r²SCAN shifted to the HSE06 gap predicts that BaBeTiO$_{4}$ in Cm has a direct-transition absorption onset at α = 1 × 10⁴ cm⁻¹ of 5.96 eV, a theoretical absorption onset energy minus bandgap of 0.13 eV, a direct-transition absorption onset at α = 10 × 10⁴ cm⁻¹ of 6.31 eV, a direct optical absorption coefficient α at λ = 589 nm of 0.00 per μm and an ideal solar conversion efficiency of a 0.5 micron thick PV cell without phonon-assisted absorption of 0.0 %. r²SCAN shifted to the HSE06 gap predicts that CdHfTeO6 in P-31c has a direct-transition absorption onset at α = 1 × 10⁴ cm⁻¹ of 4.44 eV, a theoretical absorption onset energy minus bandgap of 0.50 eV, a direct-transition absorption onset at α = 10 × 10⁴ cm⁻¹ of 5.25 eV, a direct optical absorption coefficient α at λ = 589 nm of 0.00 per μm and an ideal solar conversion efficiency of a 0.5 micron thick PV cell without phonon-assisted absorption of 0.0 %. r²SCAN+rVV10 shifted to the HSE06 gap gives C$_{8}$H$_{9}$BrN$_{2}$O$_{4}$ in P$\bar{1}$ a direct-transition absorption onset at α = 1 × 10⁴ cm⁻¹ of 3.20 eV, a theoretical absorption onset energy minus bandgap of 0.14 eV, a direct-transition absorption onset at α = 10 × 10⁴ cm⁻¹ of 4.72 eV, a direct optical absorption coefficient α at λ = 589 nm of 0.00 per μm and an ideal solar conversion efficiency of a 0.5 micron thick PV cell without phonon-assisted absorption of 1.6 %. r²SCAN shifted to the HSE06 gap predicts that potassium Kurrol's salt (KPO$_{3}$) has a direct-transition absorption onset at α = 1 × 10⁴ cm⁻¹ of 8.02 eV, a theoretical absorption onset energy minus bandgap of 1.01 eV, a direct-transition absorption onset at α = 10 × 10⁴ cm⁻¹ of 8.93 eV, a direct optical absorption coefficient α at λ = 589 nm of 0.00 per μm and an ideal solar conversion efficiency of a 0.5 micron thick PV cell without phonon-assisted absorption of 0.0 %. r²SCAN shifted to the HSE06 gap predicts that PdSO4 in C2/c has a direct-transition absorption onset at α = 1 × 10⁴ cm⁻¹ of 3.33 eV, a theoretical absorption onset energy minus bandgap of 0.17 eV, a direct-transition absorption onset at α = 10 × 10⁴ cm⁻¹ of 3.60 eV, a direct optical absorption coefficient α at λ = 589 nm of 0.00 per μm and an ideal solar conversion efficiency of a 0.5 micron thick PV cell without phonon-assisted absorption of 2.1 %. r²SCAN+rVV10 shifted to the HSE06 gap predicts that AcHTe in P-6m2 has a direct-transition absorption onset at α = 1 × 10⁴ cm⁻¹ of 2.97 eV, a theoretical absorption onset energy minus bandgap of 0.21 eV, a direct-transition absorption onset at α = 10 × 10⁴ cm⁻¹ of 3.41 eV, a direct optical absorption coefficient α at λ = 589 nm of 0.00 per μm and an ideal solar conversion efficiency of a 0.5 micron thick PV cell without phonon-assisted absorption of 4.5 %. r²SCAN+U+rVV10 shifted to the HSE06 gap gives CdMnInCl$_{5}$ in C2/c a direct-transition absorption onset at α = 1 × 10⁴ cm⁻¹ of 4.13 eV, a theoretical absorption onset energy minus bandgap of 0.30 eV, a direct-transition absorption onset at α = 10 × 10⁴ cm⁻¹ of 4.81 eV, a direct optical absorption coefficient α at λ = 589 nm of 0.00 per μm and an ideal solar conversion efficiency of a 0.5 micron thick PV cell without phonon-assisted absorption of 0.0 %. r²SCAN+U shifted to the HSE06 gap predicts that Fr$_{2}$TlMo$_{3}$F$_{12}$ in R$\bar{3}$m has a direct-transition absorption onset at α = 1 × 10⁴ cm⁻¹ of 4.36 eV, a theoretical absorption onset energy minus bandgap of 1.03 eV, a direct-transition absorption onset at α = 10 × 10⁴ cm⁻¹ of 5.62 eV, a direct optical absorption coefficient α at λ = 589 nm of 0.00 per μm and an ideal solar conversion efficiency of a 0.5 micron thick PV cell without phonon-assisted absorption of 0.1 %. r²SCAN+rVV10 shifted to the HSE06 gap gives KNa$_{2}$Ag$_{3}$Cl$_{6}$ in C2/m a direct-transition absorption onset at α = 1 × 10⁴ cm⁻¹ of 4.80 eV, a theoretical absorption onset energy minus bandgap of 0.86 eV, a direct-transition absorption onset at α = 10 × 10⁴ cm⁻¹ of 5.90 eV, a direct optical absorption coefficient α at λ = 589 nm of 0.00 per μm and an ideal solar conversion efficiency of a 0.5 micron thick PV cell without phonon-assisted absorption of 0.0 %. r²SCAN shifted to the HSE06 gap gives CsGd(SO4)2 in P-3 a direct-transition absorption onset at α = 1 × 10⁴ cm⁻¹ of 7.47 eV, a theoretical absorption onset energy minus bandgap of 0.07 eV, a direct-transition absorption onset at α = 10 × 10⁴ cm⁻¹ of 8.93 eV, a direct optical absorption coefficient α at λ = 589 nm of 0.00 per μm and an ideal solar conversion efficiency of a 0.5 micron thick PV cell without phonon-assisted absorption of 0.0 %. r²SCAN shifted to the HSE06 gap predicts that Na$_{2}$Be$_{2}$F$_{7}$ in C2/m has a direct-transition absorption onset at α = 1 × 10⁴ cm⁻¹ of 3.07 eV, a theoretical absorption onset energy minus bandgap of 0.20 eV, a direct-transition absorption onset at α = 10 × 10⁴ cm⁻¹ of 3.48 eV, a direct optical absorption coefficient α at λ = 589 nm of 0.00 per μm and an ideal solar conversion efficiency of a 0.5 micron thick PV cell without phonon-assisted absorption of 3.8 %. r²SCAN+U shifted to the HSE06 gap predicts that NaLiMnO$_{3}$ in C2/m has a direct-transition absorption onset at α = 1 × 10⁴ cm⁻¹ of 3.82 eV, a theoretical absorption onset energy minus bandgap of 0.17 eV, a direct-transition absorption onset at α = 10 × 10⁴ cm⁻¹ of 3.97 eV, a direct optical absorption coefficient α at λ = 589 nm of 0.00 per μm and an ideal solar conversion efficiency of a 0.5 micron thick PV cell without phonon-assisted absorption of 0.2 %. r²SCAN+U shifted to the HSE06 gap gives Li$_{6}$CrCl$_{8}$ in I4/mmm a direct-transition absorption onset at α = 1 × 10⁴ cm⁻¹ of 3.06 eV, a theoretical absorption onset energy minus bandgap of 0.13 eV, a direct-transition absorption onset at α = 10 × 10⁴ cm⁻¹ of 6.87 eV, a direct optical absorption coefficient α at λ = 589 nm of 0.00 per μm and an ideal solar conversion efficiency of a 0.5 micron thick PV cell without phonon-assisted absorption of 2.1 %. r²SCAN+rVV10 shifted to the HSE06 gap gives C$_{18}$H$_{12}$Dy$_{2}$O$_{14}$ in P$\bar{1}$ (remark: 4f levels left out) a direct-transition absorption onset at α = 1 × 10⁴ cm⁻¹ of 4.36 eV, a theoretical absorption onset energy minus bandgap of 0.03 eV, a direct-transition absorption onset at α = 10 × 10⁴ cm⁻¹ of 4.78 eV, a direct optical absorption coefficient α at λ = 589 nm of 0.00 per μm and an ideal solar conversion efficiency of a 0.5 micron thick PV cell without phonon-assisted absorption of 0.0 %. r²SCAN shifted to the HSE06 gap predicts that KAgGeF$_{6}$ in P312 has a direct-transition absorption onset at α = 1 × 10⁴ cm⁻¹ of 6.41 eV, a theoretical absorption onset energy minus bandgap of 1.46 eV, a direct-transition absorption onset at α = 10 × 10⁴ cm⁻¹ of 8.43 eV, a direct optical absorption coefficient α at λ = 589 nm of 0.00 per μm and an ideal solar conversion efficiency of a 0.5 micron thick PV cell without phonon-assisted absorption of 0.0 %. r²SCAN+U shifted to the HSE06 gap gives Sr$_{2}$CeUO$_{6}$ in P2$_{1}$/c a direct-transition absorption onset at α = 1 × 10⁴ cm⁻¹ of 3.23 eV, a theoretical absorption onset energy minus bandgap of 0.41 eV, a direct-transition absorption onset at α = 10 × 10⁴ cm⁻¹ of 6.31 eV, a direct optical absorption coefficient α at λ = 589 nm of 0.00 per μm and an ideal solar conversion efficiency of a 0.5 micron thick PV cell without phonon-assisted absorption of 1.4 %. r²SCAN+rVV10 shifted to the HSE06 gap gives Rb$_{2}$CaBe$_{2}$Se$_{4}$ in C2/m a direct-transition absorption onset at α = 1 × 10⁴ cm⁻¹ of 3.75 eV, a theoretical absorption onset energy minus bandgap of 0.44 eV, a direct-transition absorption onset at α = 10 × 10⁴ cm⁻¹ of 4.51 eV, a direct optical absorption coefficient α at λ = 589 nm of 0.00 per μm and an ideal solar conversion efficiency of a 0.5 micron thick PV cell without phonon-assisted absorption of 0.8 %. r²SCAN shifted to the HSE06 gap gives Na2Rh2TiO6 in C2/m a direct-transition absorption onset at α = 1 × 10⁴ cm⁻¹ of 3.34 eV, a theoretical absorption onset energy minus bandgap of 0.16 eV, a direct-transition absorption onset at α = 10 × 10⁴ cm⁻¹ of 3.41 eV, a direct optical absorption coefficient α at λ = 589 nm of 0.00 per μm and an ideal solar conversion efficiency of a 0.5 micron thick PV cell without phonon-assisted absorption of 1.9 %. r²SCAN shifted to the HSE06 gap gives Tl$_{2}$TcCl$_{2}$F$_{4}$ in C2/m a direct-transition absorption onset at α = 1 × 10⁴ cm⁻¹ of 3.52 eV, a theoretical absorption onset energy minus bandgap of 0.08 eV, a direct-transition absorption onset at α = 10 × 10⁴ cm⁻¹ of 4.56 eV, a direct optical absorption coefficient α at λ = 589 nm of 0.00 per μm and an ideal solar conversion efficiency of a 0.5 micron thick PV cell without phonon-assisted absorption of 0.9 %. r²SCAN+rVV10 shifted to the HSE06 gap predicts that C$_{12}$H$_{7}$Br$_{2}$N in P2$_{1}$ has a direct-transition absorption onset at α = 1 × 10⁴ cm⁻¹ of 3.67 eV, a theoretical absorption onset energy minus bandgap of 0.06 eV, a direct-transition absorption onset at α = 10 × 10⁴ cm⁻¹ of 3.70 eV, a direct optical absorption coefficient α at λ = 589 nm of 0.00 per μm and an ideal solar conversion efficiency of a 0.5 micron thick PV cell without phonon-assisted absorption of 0.6 %. r²SCAN+U shifted to the HSE06 gap predicts that CsFePdF$_{6}$ in P312 has a direct-transition absorption onset at α = 1 × 10⁴ cm⁻¹ of 4.20 eV, a theoretical absorption onset energy minus bandgap of 0.07 eV, a direct-transition absorption onset at α = 10 × 10⁴ cm⁻¹ of 4.32 eV, a direct optical absorption coefficient α at λ = 589 nm of 0.00 per μm and an ideal solar conversion efficiency of a 0.5 micron thick PV cell without phonon-assisted absorption of 0.0 %. r²SCAN shifted to the HSE06 gap predicts that Sr2AgGaF8 in C2/m has a direct-transition absorption onset at α = 1 × 10⁴ cm⁻¹ of 5.73 eV, a theoretical absorption onset energy minus bandgap of 1.01 eV, a direct-transition absorption onset at α = 10 × 10⁴ cm⁻¹ of 7.71 eV, a direct optical absorption coefficient α at λ = 589 nm of 0.00 per μm and an ideal solar conversion efficiency of a 0.5 micron thick PV cell without phonon-assisted absorption of 0.0 %. r²SCAN+rVV10 shifted to the HSE06 gap predicts that Rb$_{2}$GdScS$_{4}$ in P$\bar{3}$m1 has a direct-transition absorption onset at α = 1 × 10⁴ cm⁻¹ of 3.53 eV, a theoretical absorption onset energy minus bandgap of 0.51 eV, a direct-transition absorption onset at α = 10 × 10⁴ cm⁻¹ of 3.60 eV, a direct optical absorption coefficient α at λ = 589 nm of 0.00 per μm and an ideal solar conversion efficiency of a 0.5 micron thick PV cell without phonon-assisted absorption of 1.4 %. r²SCAN shifted to the HSE06 gap predicts that Na$_{3}$Y$_{2}$InO$_{6}$ in C2/m has a direct-transition absorption onset at α = 1 × 10⁴ cm⁻¹ of 4.91 eV, a theoretical absorption onset energy minus bandgap of 0.16 eV, a direct-transition absorption onset at α = 10 × 10⁴ cm⁻¹ of 5.39 eV, a direct optical absorption coefficient α at λ = 589 nm of 0.00 per μm and an ideal solar conversion efficiency of a 0.5 micron thick PV cell without phonon-assisted absorption of 0.0 %.